First-principles data

| Crystal | Space group | Case | Theory | Result |
|---|---|---|---|---|
| Ge6SnTe8 | R-3 | atomically thin sheet, 1-layer slab | LDA | valence band maximum below the vacuum level 5.26 eV |
| GdSeO3Cl | Pnma | F_O center (2-fold site), 1/12 substitution | GGA-PBEsol | a-axis length 7.245 Å; lattice constant b 7.032 Å; c-axis lattice parameter 8.956 Å; average distance from the dopant site to its nearest neighbor 2.086 Å; relative change in mean atomic volume 1.574 % |